First-principles data

| Crystal | System | Functional | Remark | Result |
|---|---|---|---|---|
| non-crystalline In-Zn oxide of metal composition In:Zn = 1:1 | In atom (bonded to 5 O and 1 H; to 6 O without the defect; 2.10 Å from the defect) at an O vacancy holding two H (charge 0; as two H on metals; the missing O was bonded to 2 In and 1 Zn; nearest metals Zn at 1.9 Å, In at 2.0 Å, In at 2.1 Å, In at 3.1 Å and In at 3.4 Å) | r²SCAN | such values missed their lab check, which had only other elements; a learned potential made the glass; includes a lasting rearrangement of the glass; the sign means little, as η is near 1 | quadrupole coupling C_Q of ¹¹⁵In -314 MHz; field-gradient asymmetry η 0.93 |
| non-crystalline In-Ga oxide of metal composition In:Ga = 1:1 | In atom (bonded to 6 O at 2.11 to 2.39 Å), no defects, quench #4 | r²SCAN | such values missed their lab check, which had only other elements; a learned potential made the glass | quadrupole coupling C_Q of ¹¹⁵In 56 MHz; field-gradient asymmetry η 0.85 |
| In-Ga-Zn oxide (amorphous, 2:2:1 metal atomic ratio) | In atom (bonded to 5 O; 2.78 Å from the defect) at interstitial H (charge -1; as a hydroxyl; nearest metals In at 2.6 Å, Ga at 2.7 Å, In at 2.8 Å, In at 2.9 Å and In at 2.9 Å) | r²SCAN | such values missed their lab check, which had only other elements; a learned potential made the glass; the structure isn't a minimum in HSE06; metals trap two of the electrons, and in HSE06 such forms are almost never as stable as charge +1; includes a lasting rearrangement of the glass | quadrupole coupling C_Q of ¹¹⁵In 269 MHz; field-gradient asymmetry η 0.66 |
| low-density amorphous InGaZnO4 (5.24 g/cm³) | In atom (bonded to 5 O at 2.01 to 2.21 Å), no defects, quench #2 | r²SCAN | such values missed their lab check, which had only other elements; a learned potential made the glass | quadrupole coupling C_Q of ¹¹⁵In -355 MHz; field-gradient asymmetry η 0.85 |
| In-Ga-Zn oxide (amorphous, 10:1:1 metal atomic ratio) | In atom (bonded to 6 O at 2.08 to 2.34 Å), no defects, quench #3 | LAK on r2SCAN geometries | such values missed their lab check, which had only other elements; a learned potential made the glass | quadrupole coupling C_Q of ¹¹⁵In 299 MHz |
| non-crystalline In-Zn oxide of metal composition In:Zn = 1:2 | In atom (bonded to 5 O; to 6 O without the defect; 2.93 Å from the defect) at an O vacancy (charge 0; the missing O was bonded to 4 In; nearest metals In at 1.7 Å, In at 1.8 Å, In at 2.5 Å, Zn at 2.9 Å and In at 2.9 Å) | LAK on r2SCAN geometries | such values missed their lab check, which had only other elements; a learned potential made the glass; includes a lasting rearrangement of the glass | quadrupole coupling C_Q of ¹¹⁵In 204 MHz |
| In-Ga-Zn oxide (amorphous, 5:1:3 metal atomic ratio) | In atom (bonded to 5 O; 2.98 Å from the defect) at interstitial H (charge +1; as a hydroxyl; nearest metals In at 2.5 Å, In at 2.7 Å, Zn at 2.8 Å, In at 2.9 Å and In at 3.0 Å) | HSE06 on r2SCAN geometries | such values missed their lab check, which had only other elements; a learned potential made the glass | quadrupole coupling C_Q of ¹¹⁵In -158 MHz |
| non-crystalline In-Ga oxide of metal composition In:Ga = 2:1 | In atom (bonded to 6 O at 2.08 to 2.27 Å), no defects, quench #2 | HSE06 on r2SCAN geometries | such values missed their lab check, which had only other elements; a learned potential made the glass | quadrupole coupling C_Q of ¹¹⁵In -201 MHz |
| In-Ga-Zn oxide (amorphous, 3:1:1 metal atomic ratio) | In atom (bonded to 5 O; 3.97 Å from the defect) at an O vacancy (charge +2; the missing O was bonded to 2 In and 2 Zn; nearest metals Zn at 2.2 Å, In at 2.4 Å, In at 2.5 Å, Zn at 2.7 Å and Ga at 3.4 Å) | r²SCAN | such values missed their lab check, which had only other elements; a learned potential made the glass; the sign means little, as η is near 1 | quadrupole coupling C_Q of ¹¹⁵In -149 MHz; field-gradient asymmetry η 0.93 |
| In-Ga-Zn oxide (amorphous, 4:2:3 metal atomic ratio) | In atom (bonded to 6 O; to 5 O without the defect; 3.93 Å from the defect) at interstitial H (charge -1; as H on metal; nearest metals In at 1.9 Å, Ga at 2.0 Å, Ga at 2.1 Å, Ga at 2.8 Å and Zn at 3.4 Å) | r²SCAN | such values missed their lab check, which had only other elements; a learned potential made the glass; usually not the lowest form at this charge | quadrupole coupling C_Q of ¹¹⁵In 244 MHz; field-gradient asymmetry η 0.60 |
| non-crystalline In-Zn oxide of metal composition In:Zn = 5:1 | In atom (bonded to 5 O at 2.07 to 2.26 Å), no defects, quench #1 | HSE06 on r2SCAN geometries | such values missed their lab check, which had only other elements; a learned potential made the glass | quadrupole coupling C_Q of ¹¹⁵In -161 MHz |
| In-Ga-Zn oxide (amorphous, 2:1:2 metal atomic ratio) | In atom (bonded to 5 O at 2.09 to 2.18 Å) (the higher in coupling of 2 such), no defects, quench #3 | LAK on r2SCAN geometries | such values missed their lab check, which had only other elements; a learned potential made the glass | quadrupole coupling C_Q of ¹¹⁵In 292 MHz |
| amorphous In-Ga-Zn oxide (In:Ga:Zn = 3:2:1) | In atom (bonded to 6 O; 3.88 Å from the defect) at an O vacancy (charge 0; the missing O was bonded to 2 In and 2 Ga; nearest metals In at 1.9 Å, Ga at 2.2 Å, In at 2.3 Å, Ga at 2.4 Å and In at 2.9 Å) | LAK on r2SCAN geometries | such values missed their lab check, which had only other elements; a learned potential made the glass; the sign means little, as η is near 1 | quadrupole coupling C_Q of ¹¹⁵In -307 MHz |
| non-crystalline In-Zn oxide of metal composition In:Zn = 1:3 | In atom (with a share of the trapped electrons; neighbours O at 2.10, 2.10, 2.11 and 2.11 Å; nearest metal Zn at 2.95 Å; 2.48 Å from the defect) at an O vacancy (charge 0; the missing O was bonded to 2 In and 2 Zn; nearest metals In at 1.7 Å, Zn at 2.3 Å, In at 2.5 Å, Zn at 2.6 Å and Zn at 3.1 Å) | HSE06 on r2SCAN geometries | such values missed their lab check, which had only other elements; a learned potential made the glass; it may ionize in a larger cell; includes a lasting rearrangement of the glass | quadrupole coupling C_Q of ¹¹⁵In 161 MHz; field-gradient asymmetry η 0.85 |
| non-crystalline In-Ga oxide of metal composition In:Ga = 3:1 | In atom (bonded to 6 O; 2.71 Å from the defect) at an O vacancy holding one H (charge -1; as H on metal; the missing O was bonded to 1 In and 2 Ga; nearest metals Ga at 1.7 Å, Ga at 1.9 Å, In at 2.0 Å, In at 3.2 Å and Ga at 3.2 Å) | LAK on r2SCAN geometries | such values missed their lab check, which had only other elements; a learned potential made the glass; it may ionize in a larger cell; metals trap two of the electrons, and in HSE06 such forms are almost never as stable as charge +1 | quadrupole coupling C_Q of ¹¹⁵In -199 MHz |
| In-Ga-Zn oxide (amorphous, 1:2:1 metal atomic ratio) | In atom (bonded to 6 O at 2.03 to 2.49 Å), no defects, quench #3 | LAK on r2SCAN geometries | such values missed their lab check, which had only other elements; a learned potential made the glass | quadrupole coupling C_Q of ¹¹⁵In -404 MHz |
| amorphous In-Ga oxide (In:Ga = 1:2) | In atom (bonded to 6 O; 3.89 Å from the defect) at interstitial H (charge +1; as a hydroxyl; nearest metals Ga at 2.3 Å, In at 2.5 Å, In at 2.5 Å, Ga at 2.7 Å and Ga at 2.9 Å) | HSE06 on r2SCAN geometries | such values missed their lab check, which had only other elements; a learned potential made the glass | quadrupole coupling C_Q of ¹¹⁵In 128 MHz |
| In-Ga-Zn oxide (amorphous, 1:4:1 metal atomic ratio) | In atom (bonded to 5 O; 2.40 Å from the defect) at interstitial H (charge -1; as a hydroxyl; nearest metals Ga at 2.4 Å, In at 2.4 Å, Ga at 2.6 Å, Ga at 2.7 Å and Ga at 3.3 Å) | HSE06 on r2SCAN geometries | such values missed their lab check, which had only other elements; a learned potential made the glass; metals trap two of the electrons, and in HSE06 such forms are almost never as stable as charge +1; includes a lasting rearrangement of the glass | quadrupole coupling C_Q of ¹¹⁵In -136 MHz |
| In-Ga-Zn oxide (amorphous, 1:3:6 metal atomic ratio) | In atom (bonded to 6 O at 2.08 to 2.28 Å), no defects, quench #2 | r²SCAN | such values missed their lab check, which had only other elements; a learned potential made the glass | quadrupole coupling C_Q of ¹¹⁵In 115 MHz; field-gradient asymmetry η 0.14 |
| In-Ga-Zn oxide (amorphous, 2:1:1 metal atomic ratio) | In atom (neighbours O at 2.05, 2.07, 2.07 and 2.10 Å; nearest metal Ga at 2.98 Å; 2.12 Å from the defect) at an O vacancy (charge +2; the missing O was bonded to 4 In; nearest metals In at 2.1 Å, In at 2.2 Å, In at 2.6 Å, In at 2.9 Å and In at 3.5 Å) | HSE06 on r2SCAN geometries | such values missed their lab check, which had only other elements; a learned potential made the glass | quadrupole coupling C_Q of ¹¹⁵In 265 MHz; field-gradient asymmetry η 0.39 |
| In-Ga-Zn oxide (amorphous, 3:1:2 metal atomic ratio) | In atom (bonded to 6 O at 2.02 to 2.52 Å), no defects, quench #1 | HSE06 on r2SCAN geometries | such values missed their lab check, which had only other elements; a learned potential made the glass | quadrupole coupling C_Q of ¹¹⁵In -267 MHz |
| In-Ga-Zn oxide (amorphous, 2:1:3 metal atomic ratio) | In atom (bonded to 5 O; 3.93 Å from the defect) at an O vacancy holding two H (charge 0; as two H on metals; the missing O was bonded to 1 In, 1 Ga and 2 Zn; nearest metals Ga at 1.9 Å, Zn at 2.1 Å, Zn at 2.1 Å, In at 2.4 Å and Zn at 3.3 Å) | HSE06 on r2SCAN geometries | such values missed their lab check, which had only other elements; a learned potential made the glass | quadrupole coupling C_Q of ¹¹⁵In -321 MHz |
| In-Ga-Zn oxide (amorphous, 4:1:1 metal atomic ratio) | In atom (bonded to 5 O; 2.47 Å from the defect) at interstitial H (charge +1; as a hydroxyl; nearest metals Zn at 2.4 Å, In at 2.5 Å, In at 2.6 Å, In at 2.7 Å and In at 2.7 Å) | r²SCAN | such values missed their lab check, which had only other elements; a learned potential made the glass | quadrupole coupling C_Q of ¹¹⁵In 234 MHz; field-gradient asymmetry η 0.89 |
| In2O3 with an amorphous structure | In atom (bonded to 6 O; 2.54 Å from the defect) at interstitial H (charge -1; as H on metal; nearest metals In at 1.8 Å, In at 2.3 Å, In at 2.5 Å, In at 2.5 Å and In at 3.2 Å) | LAK on r2SCAN geometries | such values missed their lab check, which had only other elements; a learned potential made the glass; usually not the lowest form at this charge | quadrupole coupling C_Q of ¹¹⁵In 199 MHz |